Calculated properties

[r2SCAN molecular dynamics] BN, recoiling N atom, hexagonal BN structure, bonded to 3 B, 192-atom cell at 0 K, at r2SCAN+rVV10's lattice, kicked about 3° off [10-10], 57° from pointing at a bonded neighbour, on a line that passes 0.1 Å from the B atom 2.9 Å ahead: maximum excursion d_max of the primary knock-on atom (PKA) following a recoil of 32.6 eV = 2.81 Å, maximum excursion d_max of the primary knock-on atom (PKA) following a recoil of 35.7 eV = 2.83 Å
[r2SCAN molecular dynamics] SiC (P63mc), recoiling C atom, 4H polytype, on one of the polytype's inequivalent sites, bonded to 4 Si, 192-atom cell at 0 K, kicked about 3° off [0001], 68° from pointing at a bonded neighbour, on a line that passes 0.2 Å from the Si atom 3.1 Å ahead: maximum excursion d_max of the primary knock-on atom (PKA) following a recoil of 11.9 eV = 1.54 Å, maximum excursion d_max of the primary knock-on atom (PKA) following a recoil of 14.3 eV = 1.66 Å, maximum excursion d_max of the primary knock-on atom (PKA) following a recoil of 17.2 eV = 1.78 Å, maximum excursion d_max of the primary knock-on atom (PKA) following a recoil of 20.6 eV = 1.88 Å, maximum excursion d_max of the primary knock-on atom (PKA) following a recoil of 24.8 eV = 1.96 Å, maximum excursion d_max of the primary knock-on atom (PKA) following a recoil of 29.7 eV = 2.03 Å
[r2SCAN molecular dynamics] gallium antimonide (No. 216), recoil event initiated on the gallium sublattice, bonded to 4 Sb, 144-atom cell at 0 K, kicked about 3° off [-1-1-1], 68° from pointing at a bonded neighbour, on a line that passes 2.3 Å from the Sb atom 4.5 Å ahead: maximum excursion d_max of the primary knock-on atom (PKA) following a recoil of 5.76 eV = 3.60 Å, maximum excursion d_max of the primary knock-on atom (PKA) following a recoil of 6.31 eV = 5.44 Å, maximum excursion d_max of the primary knock-on atom (PKA) following a recoil of 6.91 eV = 5.38 Å
[r2SCAN molecular dynamics] molybdenum(IV) sulfide, recoil event initiated on the molybdenum sublattice, 2H polytype, bonded to 6 S, 150-atom cell at 0 K, at r2SCAN+rVV10's lattice, kicked along [-1 0.73 0.27 -0.02], 55° from pointing at a bonded neighbour, on a line that passes 0.8 Å from the Mo atom 3.1 Å ahead: maximum excursion d_max of the primary knock-on atom (PKA) following a recoil of 29.7 eV = 2.29 Å, maximum excursion d_max of the primary knock-on atom (PKA) following a recoil of 35.7 eV = 2.70 Å, maximum excursion d_max of the primary knock-on atom (PKA) following a recoil of 39.1 eV = 3.00 Å, maximum excursion d_max of the primary knock-on atom (PKA) following a recoil of 42.8 eV = 4.25 Å